First-principles data

| formula | symmetry | method | undoped conductivity over relaxation time (a, 900 K) [×10¹⁸ per Ω m s] | undoped conductivity over relaxation time (b, 900 K) [×10¹⁸ per Ω m s] | undoped conductivity over relaxation time (c, 900 K) [×10¹⁸ per Ω m s] |
|---|---|---|---|---|---|
| IrPTe | Pbca | HSE06 + SOC | 0.00064 | 0.00069 | 0.0014 |